Calculated properties

With GGA-PBEsol, we obtain for zinc-blende HgSe in F-43m a v_L (polycrystal) of 2.975 km s⁻¹, a polycrystalline shear wave velocity of 1.344 km s⁻¹ and a Debye characteristic temperature from elastic data of 146.9 K. Experimentally, it has a Debye temperature of 151 K (zincblende, from elastic constants, low-temperature limit).
With r2SCAN meta-GGA, we obtain for monoclinic In₂Ga₂GeO₈ in C2/m (-3% biaxial strain in the (001) plane) a CBM effective mass of 0.27 mₑ.
With r2SCAN meta-GGA, we obtain for monoclinic Lu₆Se₅ in C2/m a Debye characteristic temperature from elastic data of 235.7 K.
With PET-OMat-S (machine-learned potential), we obtain for trigonal MoWAl₁₀ in P312 an isotropic shear modulus μ (Hill approximation) of 100.8 GPa, a Young's modulus (Voigt–Reuss–Hill average) of 244.8 GPa, a c11 of 258.3 GPa, a c12 of 73.85 GPa, a c13 of 81.70 GPa and a c33 of 296.6 GPa.